First-principles data

With DFT-PBEsol, we obtain for the band of the symmetric N-C stretch of CH3 bonded to N (mixed with the rock of CH3 bonded to N; Si-N stretch of N bonded to two C and Si; the higher in wavenumber of 2 such; one mode per cell) at the reacting site after the step O-SiMe3* + SiH(NMe2)3 → O-SiH(NMe2)2* + SiMe3(NMe2) (earlier: SiMe3(NMe2) binds at O-H and loses NMe2 as HNMe2) on (101) surface of α-cristobalite SiO2 with 4.9 Q³ silanols/nm² (1.6 nm² surface cell) (remark: such values missed their lab check in r2SCAN+rVV10; the product may have lower forms) a harm. freq. of 1000 cm-1.